* Cu3Si (Pm-3m), (111) surface, 10.4 Å film: DFT-r2SCAN E_vac − EF 4.87 eV
* Co7Pt3(1 1 0) surface (C2/m, No. 12), d_slab = 14.0 Å: DFT-r2SCAN E_vac − EF 4.50 eV
* Nb2Mo (I4/mmm), (001) surface, 19.4 Å film: MS-B86bl E_vac − EF 3.63 eV
* Cs2PdAuO4(0 1 0) surface (Amm2, No. 38), d_slab = 5.2 Å: DFT-r2SCAN E_vac − EF 3.03 eV
* NbAu(1 1 0) surface (P4/mmm, No. 123), d_slab = 10.0 Å: DFT-PBEsol E_vac − EF 4.40 eV
* Mg3AgCu2 (P4/mmm), (110) surface, 4.4 Å film: DFT-PBEsol E_vac − EF 3.73 eV
* MgAuIn(1 1 0) surface (F-43m, No. 216), d_slab = 4.5 Å: DFT (LDA) E_vac − EF 3.88 eV
* Pd4Au4Ag, (100) surface slab, around 8 Å in thickness, indices relative to the ordered structure's axes, outermost Au exchanged for Ni: DFT-PBEsol E_vac − EF 4.76 eV
* Mg2Zn2Al, (100) surface slab, around 13 Å in thickness, indices relative to the ordered structure's axes, outermost Mg exchanged for In: DFT-HSE06 E_vac − EF 4.24 eV
* Fe3Pt (I4/mmm), (100) surface, 3.7 Å film: DFT-PBEsol E_vac − EF 4.78 eV
* LaSnO, (100) surface slab, approximately 10 Å thick, indexed in the unit cell of the ordered structure: rev-vdW-DF2 E_vac − EF 2.83 eV
* YNi2Cu4, (101) film, about 8 Å thick (on the ordered crystal's own axes), with Ag for the outermost Cu: DFT-r2SCAN E_vac − EF 4.51 eV
* NbW(0 1 0) surface (Cmmm, No. 65), d_slab = 4.5 Å: r2SCAN+rVV10 E_vac − EF 4.69 eV
* Hf3WC4(0 1 0) surface (C2/m, No. 12), d_slab = 6.4 Å: r2SCAN+SOC E_vac − EF 3.69 eV
* MgScRhPd, (110) film, about 11 Å thick: v2-sregTM E_vac − EF 4.10 eV
* WVS4 (Cm, No. 8), ultrathin sheet, 2-layer slab: DFT (LDA) E_vac − EF 6.17 eV